DFT results

Crystal	Space group	Method	Result
TcH3C2O2Cl2	P-1	r2SCAN+rVV10 shifted to the HSE06 gap	RI (long-wavelength limit) 2.05; ε_inf 4.20; index of refraction at 589 nm 2.16; zero-frequency electronic birefringence Δn(0) 0.436; optical birefringence at 589 nm 0.559; Abbe number V_d 10
niobium zinc carbide Nb4ZnC3	P6_3/mmc	r2SCAN meta-GGA	nearest-neighbour Nb–C distance 2.16 angstrom; nearest-neighbour Nb–Zn distance 2.85 angstrom
vanadium molybdenum telluride V2MoTe6	C2/m	HSE06 hybrid DFT	theoretical electronic band gap 0.00 eV
C17H10ClN3O2	P-1	r2SCAN+rVV10	mean net atomic charge of C from Bader analysis 0.20 e; mean net atomic charge of H from Bader analysis 0.09 e; mean net atomic charge of O from Bader analysis -1.19 e; mean net atomic charge of N from Bader analysis -0.54 e; mean net atomic charge of Cl from Bader analysis -0.26 e
strontium scandium sulfide SrSc2S3	P-3m1	r2SCAN meta-GGA	formation energy per atom -2.17 eV per atom
strontium silver gold germanide SrAgAu2Ge	Imm2	r2SCAN meta-GGA	V_zz(Ge) 2.85 ×10²¹ V/m²; asymmetry parameter of the electric field gradient at Ge 0.44; size of the Ge NMR quadrupolar coupling C_Q 13.5 MHz; highest Ge NQR frequency 2.22 MHz
In5Te	Cm	r2SCAN meta-GGA	ε_2^inter(0.5 eV) 91; ε_2^inter(0.75 eV) 75; ε_2^inter(1 eV) 65; ε_2^inter(1.25 eV) 51; ε_2^inter(1.5 eV) 39; ε_2^inter(2 eV) 23
titanium tungsten arsenide Ti2W3As4	Cm	r2SCAN meta-GGA	number of electrons in occupied 3d states per Ti atom 3.0; DOS-weighted average of E − E_F over occupied Ti 3d states -2.06 eV; number of electrons in occupied 5d states per W atom 5.2; DOS-weighted average of E − E_F over occupied W 5d states -2.94 eV; number of electrons in occupied 4s states per As atom 1.6; DOS-weighted average of E − E_F over occupied As 4s states -11.83 eV